Calculated properties

alpha-GaN, O_N–V_N complex, net spin 1 μB at charge +1 and 0 μB at charge 0 by HISS + one-dimensional multiphonon theory with HSE06 coupling (remark: such values missed their lab check badly, and real capture can be far faster) -> direct multiphonon capture cross-section at 300 K (electron capture at charge +1) 1.7e-14 cm²
ZB GaAs, Cl_As defect, net spin 0 μB at charge +2 and 1 μB at charge +1 by HSE06 + one-dimensional multiphonon theory (remark: one charge is never the lowest (negative U); near or past the s-wave limit, so it only shows fast capture; such values missed their lab check badly, and real capture can be far faster) -> direct multiphonon capture cross-section at 300 K (electron capture at charge +2) 2.5e-12 cm², direct multiphonon capture cross-section at 150 K (electron capture at charge +2) 3.4e-12 cm², direct multiphonon capture cross-section at 450 K (electron capture at charge +2) 1.9e-12 cm², direct multiphonon capture coefficient at 300 K (electron capture at charge +2) 0.00012 cm³/s, activation energy of the capture cross-section near 300 K (electron capture at charge +2) -0.01 eV
4H-SiC [P63mc], interstitial C next to interstitial O, net spin 1 μB at charge +1 and 0 μB at charge 0 by HSE06 + one-dimensional multiphonon theory (remark: from an extrapolated curve; such values missed their lab check badly, and real capture can be far faster) -> direct multiphonon capture cross-section at 300 K (hole capture at charge 0) 1.5e-18 cm², direct multiphonon capture cross-section at 150 K (hole capture at charge 0) 1.1e-18 cm², direct multiphonon capture cross-section at 450 K (hole capture at charge 0) 3.1e-18 cm², direct multiphonon capture coefficient at 300 K (hole capture at charge 0) 1.4e-11 cm³/s, activation energy of the capture cross-section near 300 K (hole capture at charge 0) 0.03 eV
ordered Hf0.5Zr0.5O2 [Pc], La_Hf defect, net spin 3 μB at charge +2 and 2 μB at charge +1 by r2SCAN + one-dimensional multiphonon theory with HSE06 coupling (remark: the same atoms are lower as another defect; the spin is unsure; one charge would lose its carrier to a band; the host also self-traps holes; from an extrapolated curve; such values missed their lab check badly, and real capture can be far faster) -> direct multiphonon capture cross-section at 300 K (hole capture at charge +1) 4.5e-22 cm²
bixbyite In2O3, F_i–H_i complex, net spin 1 μB at charge +1 and 0 μB at charge 0 by HSE06 + one-dimensional multiphonon theory (remark: the host also self-traps holes; from an extrapolated curve; such values missed their lab check badly, and real capture can be far faster) -> direct multiphonon capture cross-section at 300 K (hole capture at charge 0) 3.3e-16 cm², direct multiphonon capture cross-section at 150 K (hole capture at charge 0) 1.4e-16 cm², direct multiphonon capture cross-section at 450 K (hole capture at charge 0) 4.9e-16 cm², direct multiphonon capture coefficient at 300 K (hole capture at charge 0) 1.7e-09 cm³/s, activation energy of the capture cross-section near 300 K (hole capture at charge 0) 0.03 eV
rutile TiO2, Pt_Ti defect, net spin 2 μB at charge +2 and 1 μB at charge +1 by r2SCAN + one-dimensional multiphonon theory with HSE06 coupling (remark: the spin is unsure; depends on the cell's size; the host also self-traps holes; from an extrapolated curve; such values missed their lab check badly, and real capture can be far faster) -> direct multiphonon capture cross-section at 300 K (hole capture at charge +1) 5.7e-17 cm²
zinc-blende ZnSe, Cu_Zn defect, net spin 1 μB at charge 0 and 0 μB at charge -1 by DD-r2SCAN + one-dimensional multiphonon theory with HSE06 coupling (remark: from an extrapolated curve; other routes probably dominate; such values missed their lab check badly, and real capture can be far faster) -> direct multiphonon capture cross-section at 300 K (hole capture at charge -1) 2.7e-21 cm²
β-Si3N4, O_N–V_N complex, on the N site with 3 Si neighbours at a mean 1.73 Å and the N site with 3 Si neighbours at a mean 1.74 Å, net spin 0 μB at charge 0 and 1 μB at charge -1, in a metastable form at charge 0 by r2SCAN + one-dimensional multiphonon theory with HSE06 coupling (remark: from an extrapolated curve; such values missed their lab check badly, and real capture can be far faster) -> direct multiphonon capture cross-section at 300 K (electron capture at charge 0) 1e-18 cm²
wurtzite ZnO [P63mc], F on O's site next to a vacancy of Zn, net spin 2 μB at charge +1 and 1 μB at charge 0 by HISS + one-dimensional multiphonon theory with HSE06 coupling (remark: such values missed their lab check badly, and real capture can be far faster) -> direct multiphonon capture cross-section at 300 K (hole capture at charge 0) 1.2e-14 cm²
diamond cubic Si, Ge_Si–N_Si complex, net spin 1 μB at charge 0 and 0 μB at charge -1 by r2SCAN + one-dimensional multiphonon theory with HSE06 coupling (remark: from an extrapolated curve; other routes probably dominate; such values missed their lab check badly, and real capture can be far faster) -> direct multiphonon capture cross-section at 300 K (hole capture at charge -1) 1.5e-15 cm²
θ-Al2O3 [C2/m], V_O defect, on the O site with 3 Al neighbours at a mean 1.79 Å, net spin 1 μB at charge +1 and 0 μB at charge 0, in a metastable form at charge +1 by HISS + one-dimensional multiphonon theory with HSE06 coupling (remark: one charge is never the lowest (negative U); such values missed their lab check badly, and real capture can be far faster) -> direct multiphonon capture cross-section at 300 K (hole capture at charge 0) 8.3e-20 cm²
MgO [Fm-3m], C on O's site, net spin 2 μB at charge 0 and 1 μB at charge -1 by HSE06 + one-dimensional multiphonon theory (remark: the carrier changes its orbital on the way; from an extrapolated curve; other routes probably dominate; such values missed their lab check badly, and real capture can be far faster) -> direct multiphonon capture cross-section at 300 K (hole capture at charge -1) 4.3e-24 cm², direct multiphonon capture cross-section at 150 K (hole capture at charge -1) 1.8e-24 cm², direct multiphonon capture cross-section at 450 K (hole capture at charge -1) 3e-23 cm², direct multiphonon capture coefficient at 300 K (hole capture at charge -1) 3.3e-17 cm³/s, activation energy of the capture cross-section near 300 K (hole capture at charge -1) 0.09 eV
InGaZnO4 [P2/m], Sn on In's site next to W on In's site, with its cations ordered, on the In site with 6 O neighbours at a mean 2.19 Å and the In site with 6 O neighbours at a mean 2.19 Å, net spin 1 μB at charge +3 and 2 μB at charge +2, in a metastable form at charge +2 by HSE06 + one-dimensional multiphonon theory (remark: the pair isn't bound at some charges; from an extrapolated curve; near or past the s-wave limit, so it only shows fast capture; such values missed their lab check badly, and real capture can be far faster) -> direct multiphonon capture cross-section at 300 K (electron capture at charge +3) 6.8e-14 cm², direct multiphonon capture cross-section at 150 K (electron capture at charge +3) 1.1e-13 cm², direct multiphonon capture coefficient at 300 K (electron capture at charge +3) 1.6e-06 cm³/s, activation energy of the capture cross-section near 300 K (electron capture at charge +3) -0.02 eV
2H-MoS2 [P6_3/mmc], F_S defect, net spin 0 μB at charge +1 and 1 μB at charge 0 by HISS + one-dimensional multiphonon theory with HSE06 coupling (remark: the carrier changes its orbital on the way; from an extrapolated curve; other routes probably dominate; such values missed their lab check badly, and real capture can be far faster) -> direct multiphonon capture cross-section at 300 K (electron capture at charge +1) 1.9e-17 cm²
w-AlN, Tc_Al defect, net spin 4 μB at charge 0 and 5 μB at charge -1, in a metastable form at charge 0 by HSE06 + one-dimensional multiphonon theory (remark: such values missed their lab check badly, and real capture can be far faster) -> direct multiphonon capture cross-section at 300 K (electron capture at charge 0) 7.2e-19 cm², direct multiphonon capture cross-section at 150 K (electron capture at charge 0) 3.4e-19 cm², direct multiphonon capture cross-section at 450 K (electron capture at charge 0) 1.9e-18 cm², direct multiphonon capture coefficient at 300 K (electron capture at charge 0) 1.5e-11 cm³/s, activation energy of the capture cross-section near 300 K (electron capture at charge 0) 0.05 eV
zinc-blende Si0.5Ge0.5, V_Ge–O_i complex, an ordered alloy, net spin 1 μB at charge -1 and 0 μB at charge -2 by HISS + one-dimensional multiphonon theory with HSE06 coupling (remark: the same atoms are lower as another defect; such values missed their lab check badly, and real capture can be far faster) -> direct multiphonon capture cross-section at 300 K (electron capture at charge -1) 1.4e-16 cm²